First-principles data

CaCo2Ge2 (space group I4/mmm)
functional: r2SCAN
states at the Fermi level: 0.35 per eV per atom

Mn2TaGe (space group I4/mmm)
functional: r2SCAN
states at the Fermi level: 0.61 per eV per atom

Ca2Pd4GaSb3 (space group P-4m2)
functional: r2SCAN
states at the Fermi level: 0.48 per eV per atom

ZrPd5Si (space group P4/mmm)
functional: r2SCAN
states at the Fermi level: 0.25 per eV per atom

NbZn13 (space group C2/m)
functional: r2SCAN
states at the Fermi level: 0.16 per eV per atom

Zr2MoPd (space group P4/mmm)
functional: r2SCAN
states at the Fermi level: 0.82 per eV per atom

Mg3Ga2 (space group R-3c)
functional: r2SCAN
states at the Fermi level: 0.35 per eV per atom

Sc6RuTe2 (space group P-62m)
functional: r2SCAN
states at the Fermi level: 0.96 per eV per atom

TiFeRuIr (space group F-43m)
functional: r2SCAN
states at the Fermi level: 0.22 per eV per atom

SrCa6Rh (space group C2/c)
functional: r2SCAN
states at the Fermi level: 0.69 per eV per atom

Sr4Al3Ge (space group Pmm2)
functional: r2SCAN
states at the Fermi level: 0.65 per eV per atom

Pd3Au2Zn (space group Cmmm)
functional: r2SCAN
states at the Fermi level: 0.26 per eV per atom

Ca3Pt4Al4 (space group I-43m)
functional: r2SCAN
states at the Fermi level: 0.46 per eV per atom

Li13Cd3 (space group Amm2)
functional: r2SCAN
states at the Fermi level: 0.39 per eV per atom

PdAu15 (space group P-6m2)
functional: r2SCAN
states at the Fermi level: 0.34 per eV per atom

Sr2AgIn (space group P21/m)
functional: r2SCAN
states at the Fermi level: 0.65 per eV per atom